According to HSE, a Si atom (bonded to 3 O at 1.58 to 1.60 Å and 1 F at 1.68 Å; bonded to the added F; 2.0 Å into the amorphous SiO2 from the interface at the Ga face (0001) of GaN) at an O vacancy with added F (charge +1; 1.0 Å into the amorphous SiO2 from the interface at the Ga face (0001) of GaN) in a stack of SiO2 on the polar faces of GaN (remark: one small model of the interface) has a q_Si (IAO, ground state) of 1.85 e.

At the HSE level, a Si atom (bonded to 4 N at 1.72 to 1.94 Å; 0.0 Å from the defect's centre; 0.6 Å into the amorphous Si3N4 from the interface at the N face (000-1) of GaN) at a Si dangling bond (backed by three N) (charge +1; 0.6 Å into the amorphous Si3N4 from the interface at the N face (000-1) of GaN) in a stack of Si3N4/GaN (polar faces) (remark: one small model of the interface) shows a q_Si (IAO, ground state) of 1.46 e.

At the HSE level, a Si atom (bonded to 3 C at 1.82 to 1.84 Å; 2.1 Å from the defect's centre; 6.9 Å into the 4H-SiC from the interface) at a C vacancy (charge +2; 6.9 Å into the 4H-SiC from the interface) in a stack of SiO2/4H-SiC(11-20) (remark: one small model of the interface) shows a q_Si (IAO, ground state) of 0.97 e.

At the HSE level, an added Si atom (bonded to 4 N at 1.71 to 1.80 Å; 6.8 Å into the amorphous Si3N4 from the interface) at interstitial Si (charge +2; 6.8 Å into the amorphous Si3N4 from the interface) in a stack of SiO2/Si3N4 interface (remark: one small model of the interface; includes a wider rearrangement of the stack; a bond of the stack has broken) shows a q_Si (IAO, ground state) of 1.51 e.

According to HSE, a Si atom (bonded to 1 P at 2.33 Å and 3 Si at 2.37 to 2.42 Å; bonded to the added P; 1.6 Å into the Si from the interface) at a Si dangling bond (backed by two Si and one O) with P in place of the Si (charge 0; 0.4 Å into the Si from the interface) in a stack of HfO2-on-silicon system with (001) substrate orientation (remark: one small model of the interface) has a q_Si (IAO, ground state) of -0.03 e.

According to HSE, a Si atom (bonded to 1 O at 1.67 Å, 1 N at 1.71 Å and 2 Si at 2.30 to 2.32 Å; bonded to the added N; 0.7 Å into the Si from the Si/SiO2 interface at the channel's upper face) at a Si dangling bond (backed by two Si and one O) with added NH2 (charge 0; 0.2 Å into the amorphous SiO2 from the Si/SiO2 interface at the channel's upper face) in a stack of Si(001)/SiO2/HfO2 stack (remark: one small model of the interface) has a q_Si (IAO, ground state) of 0.95 e.

According to HSE, a Si atom (bonded to 2 O at 1.60 to 1.62 Å, 1 Cl at 2.03 Å and 1 Si at 2.32 Å; bonded to the added Cl; 1.3 Å into the amorphous SiO2 from the interface) at a Si dangling bond (backed by two O and one Si) with added Cl (charge 0; 1.8 Å into the amorphous SiO2 from the interface) in a stack of SiO2 on Si0.75Ge0.25(110) strained to Si (remark: one small model of the interface) has a q_Si (IAO, ground state) of 1.30 e.